| Crystal | Symmetry | Theory | States at the Fermi level [per eV per atom] |
|---|---|---|---|
| CaFe4As12 | Im-3 | r2SCAN | 0.34 |
| ZrTi2Pd8 | C2/m | r2SCAN | 0.57 |
| Gd5Sn3 | P63/mcm | r2SCAN | 0.29 |
| LaNi4Zn | F-43m | r2SCAN | 0.46 |
| G-phase Sc6Co16Si7 | - | r2SCAN | 0.67 |
| Ca2Pd3Sn2 | C2/m | r2SCAN | 0.36 |
| NbPd8Cu2 | C2/m | r2SCAN | 0.41 |
| Pr3Pt3Sb4 | I-43d | r2SCAN | 0.70 |